Computed values

InPS2Se2 (space group P1) | DFT (r2SCAN) | static ε_r 9.0
tetragonal Nb4Ag (space group I4/m, tetragonal) | BEEF-vdW | E_form 0.20 eV per atom